- rubidium sodium arsenide Rb2NaAs (No. 194), (11-20) slab, d_slab = 10.8 Å: MACE-MPA-0 (machine-learned potential) specific surface energy 0.23 J/m²
- orthorhombic YAlO3, B_{Al}, substituted fraction x = 1/8: HSE calculated max. energy gap near E_F 7.024 eV, calculated E_gap (HOMO-LUMO) 7.024 eV
- calcium magnesium antimonide CaMgSb2, (100) film, t_film ≈ 9 Å, surface ∥ parent {100}_tet, Li replacing the outermost Mg: GGA-PBEsol average DOS within approximately ±0.2 eV of the Fermi level 0.457 states/eV per atom
- magnesium cadmium zinc selenide MgCdZnSe3 (No. 8), V_{Mg}⁰, 36 atoms/cell: r²SCAN mean radial displacement of the defect's first coordination shell (positive outward) -0.070 angstrom, max. displacement of host atoms 0.170 angstrom
- L21 Co2FeAl, Pt_{Co}, substituted fraction x = 1/16: r²SCAN cell length a 5.699 angstrom, avg. dopant–NN distance (8 neighbors) 2.540 angstrom, ΔV_atom/V_atom 2.128 %
- L10 NiFe (No. 123), Sb_{Fe}, substituted fraction x = 1/16: r²SCAN average DOS within approximately ±0.4 eV of the Fermi level 0.602 states/eV per atom, degree of spin polarisation around E_F -51.90 %, total spin moment per cell 53.55 μ_B, largest local spin magnetic moment μ_spin 3.040 μ_B
- scandium niobium vanadium oxide Sc2NbVO8 (No. 38): PBEsol+DMFT largest lasting magnetic moment of any d shell in the paramagnetic regime 0.000 μ_B, maximum instantaneous local moment of a d shell 1.472 μ_B
- Ti3GeO8 (No. 3), O_{i}⁰, relative to the pure elements, supercell of 24 atoms: DFT-LDA (remark: doubtful: it includes the strain energy of another functional's geometry) energy of formation 1.54 eV
- Sn6Te3Se2 (C2/m): PET-OMAD-S (machine-learned potential) V/N 28.5 Å³ per atom
- TaNb7Ru (Imm2): r²SCAN average distance between Nb and its 8 nearest neighbours 2.832 angstrom
- intermetallic Rh4Ni (No. 87): r2SCAN-L (remark: doubtful: it includes the strain energy of another functional's geometry) heat of formation 0.03 eV/atom
- tetragonal SrMoO4, Hf_{Sr}, substituted fraction x = 1/4: MS2 total spin moment per cell 2 μ_B, largest local spin magnetic moment μ_spin 0.675 μ_B